Calculations on V2SrBaO7 (space group C2) with vdW-DF-C09 yield a directionally averaged hole effective mass (harmonic mean) of 2.801 m0.